crystal & symmetry & case & method & remark & result \\
\hline
trigonal In3Ni2 & P-3m1 & r2SCAN-optimized geometry & PBEsol + Boltzmann transport with a constant mean free path & not checked against measurements & [ρ(B) − ρ(0)]/ρ(0) (orbital, B ⊥ J, mean of three axes, Bλ = 100 T nm) 0.96 %; [ρ(B) − ρ(0)]/ρ(0) (orbital, B ⊥ J, mean of three axes, Bλ = 1000 T nm) 30 %; orbital Δρ∥/ρ0 averaged over three axes at Bℓ = 100 T·nm 0.45 %; orbital Δρ∥/ρ0 averaged over three axes at Bℓ = 1000 T·nm 9.1 % \\
amorphous gallium zinc oxide with an atomic Ga:Zn ratio of 1:1 & - & Ga atom (bonded to 4 O; 3.06 Å from the defect) at interstitial H (charge -1; as a hydroxyl; nearest metals Ga at 2.4 Å, Zn at 2.4 Å, Ga at 2.7 Å, Ga at 2.8 Å and Ga at 2.8 Å) & HSE06 on r2SCAN geometries & such values missed their lab check; a learned potential made the glass; metals trap two of the electrons, and in HSE06 such forms are almost never as stable as charge +1; includes a lasting rearrangement of the glass & ⁷¹Ga quadrupole coupling constant (C_Q) 16.5 MHz \\
gaseous Si(NHSiMe3) & - & name: (trimethylsilylamido)silicon & CCSD(T)//ωB97X-D3(BJ) & not checked against measurements; a ground state's spin is unsure & AEA 0.35 eV; vertical photodetachment energy of the anion 0.51 eV \\
In-doped wurtzite AlN with In on 8.33% of cation sites & - & -2% biaxially strained (0001) film, disorder represented by a single Al44In4N48 SQS, concerted polarization flip through the flat-layered hexagonal structure & r2SCAN+rVV10 & not checked against measurements & ferroelectric switching barrier 641.6 meV per formula unit; energy of the switched state relative to the initial state, with the dopant sites unchanged 0.1 meV per formula unit; c-axis spontaneous polarization, half the polarization change on switching 142.1 μC/cm2 \\
the reaction CH2NH2* → CH2* + NH2* on Al/Co-terminated CoAl(110) & - & - & harmonic transition-state theory on rev-vdW-DF2 & this method missed its lab check on barriers & log10(k1/s⁻¹), forward step, T = 200 °C 7.1; log10(k1/s⁻¹), forward step, T = 300 °C 8.3; log10(k1/s⁻¹), forward step, T = 400 °C 9.1; log10 of the backward rate constant in site⁻¹ s⁻¹ at 300 °C and unit coverages 3.8 \\
reaction Ta(N(CH3)2)4(NH2)* → Ta(HN(CH3)2)(N(CH3)2)3(NH)* on N-terminated ε-TaN(10-11) & - & - & r2SCAN+rVV10//rev-vdW-DF2 & this method puts whole depositions too far uphill & reaction energy at infinite separation of the adsorbed species -0.44 eV \\
missing oxygen atom near the interface of o-Hf0.5Zr0.5O2(100) on a-SiO2 & - & 4.5 Å into the orthorhombic Hf0.5Zr0.5O2 layer from interface 2, coordinated by 1 Hf plus 2 Zr & HISS & one site in one model; shallow levels aren't counted & stable charge q for EF at the VBM of orthorhombic Hf0.5Zr0.5O2 2 e; most stable charge state for EF at the conduction band minimum of orthorhombic Hf0.5Zr0.5O2 -2 e \\
single interstitial K atom in a-WO3 & - & in charge state +1, mean value across supercells & r2SCAN meta-GGA & a learned potential made the glass & Bader charge of K in the initial-state minimum before the hop 0.94 e; total magnetization at the starting point of the migration path 0 Bohr magnetons; NN distance of K (initial state, IS, of the migration path) 2.63 Å; E_strain of the glass (initial state of migration) 0.15 eV \\